{"compound": "ordered In0.5Al0.5P0.5Sb0.5", "space_group": "R3m, no. 160", "system": "-2% biaxial strain in the (0001) plane", "method": "DFT-r2SCAN", "E(ε) − E(0) [meV per atom]": 9.478, "average in-plane normal stress (+ tensile, − compressive) [GPa]": -2.837}